crystal  space group  theory  remark  result
Cu2GaMnSe4  Aem2  r²SCAN  not the ground state  density of states within about 0.4 eV of the Fermi level 0.373 states/eV per atom; spin polarisation near the Fermi level 49.40 %; largest spin moment on one atom 4.083 μB
Co3Cu8  C2/m, monoclinic  GGA-PBEsol  -  density of states within about 0.4 eV of the Fermi level 0.761 states/eV per atom; spin polarisation near the Fermi level -58.96 %; largest spin moment on one atom 1.690 μB
Hf3TaS2Se4Te2  P3m1  rev-vdW-DF2  -  density of states within about 0.4 eV of the Fermi level 0.529 states/eV per atom
KMoOsO6  P312, trigonal  N12  -  density of states within about 0.4 eV of the Fermi level 0.370 states/eV per atom; spin polarisation near the Fermi level 17.66 %; largest spin moment on one atom 1.563 μB